{"formula": "cubic HfTiMnCo", "sg": "No. 216", "xc": "DFT (r2SCAN)", "formation enthalpy [eV per atom]": -0.20}
{"formula": "rhombohedral Zn3Ga2", "sg": "No. 166", "xc": "DFT (r2SCAN)", "formation enthalpy [eV per atom]": 0.08}
{"formula": "C10H11N3O2", "sg": "P-1", "xc": "r2SCAN+rVV10", "formation enthalpy [eV per atom]": -0.07}
{"formula": "SrAg2InF8", "sg": "P-1", "xc": "DFT (r2SCAN)", "formation enthalpy [eV per atom]": -2.49}